With HSE06, we obtain for a Si vacancy near the interface of nitrided SiO2 on the polar faces of 4H-SiC (5.8 Å into the 4H-SiC from interface 1, the Si face, (0001), of 4H-SiC against nitrided SiO2, at a site bonded to 4 C) (remark: one site in one model) a net spin moment (charge state -1) of 1 μB, a shortest distance across the vacancy, C-C (charge state -1) of 3.25 Å and a largest Hirshfeld spin of one atom, on C (charge state -1) of 0.52 μB.